| Compound | Case | Functional | Remark | NQCC C_Q for Ga-71 [MHz] |
|---|---|---|---|---|
| amorphous In-Ga mixed oxide with a molar In-to-Ga ratio of 1:5 | Ga atom (bonded to 5 O at 1.86 to 2.00 Å), quenched sample no. 7, free of defects | LAK on r²SCAN geometries | such values missed their lab check; a learned potential made the glass; the sign means little, as η is near 1 | -15.6 |